Simulation summary

Fe(Mg) in tetragonal magnesium tantalate (MgTa2O6) (space group No. 136) was studied in the study of a defect in HSE06 (in r2SCAN's lattice), where its E_C − E_D (HSE06) equals 2.05 eV, its defect acceptor ionization energy E_A − E_V calculated with HSE06 equals 4.39 eV and its deepest defect transition level measured from the nearer of the VBM and CBM (HSE06) equals 2.05 eV.
A vanadium dopant on an Al site in monoclinic LaAl3O6 (space group No. 15) was studied in the study of a defect in HSE06 (with r2SCAN's lattice and size correction), where its E_C − E_D (HSE06) equals 2.57 eV, its defect acceptor ionization energy E_A − E_V calculated with HSE06 equals 4.91 eV and its deepest defect transition level measured from the nearer of the VBM and CBM (HSE06) equals 2.57 eV.